First-principles data

Formula  Space group  Case  Functional  Remark  Result
Bi2Se2S  R-3m, rhombohedral  at 600 K  r2SCAN+rVV10  -  50% quantile of the κL-weighted phonon frequency distribution 29 cm-1; 90% quantile of the κL-weighted phonon frequency distribution 110 cm-1
Zn2SnSiAs4  I-42m, tetragonal  -  HSE06+SOC  -  600 K conductivity-to-relaxation-time ratio (undoped) 0.0047 ×10¹⁸ per Ω m s; 900 K conductivity-to-relaxation-time ratio (undoped) 0.092 ×10¹⁸ per Ω m s
TeSO4  Cc  -  r2SCAN  signs depend on the cell's orientation  piezoelectric strain coefficient d11 19.5 pC/N; piezoelectric strain coefficient d12 -19.7 pC/N; piezoelectric strain coefficient d13 -51.1 pC/N; piezoelectric strain coefficient d15 -126 pC/N; piezoelectric strain coefficient d24 -13.6 pC/N; piezoelectric strain coefficient d26 -16.5 pC/N
Zn3Ti2O7  Cmc21, orthorhombic  -  r2SCAN  -  largest linear electro-optic coefficient 38.5 pm/V; maximum electro-optic figure of merit n³r 539 pm/V; maximum n³r/ε with ε along the applied field 8.37 pm/V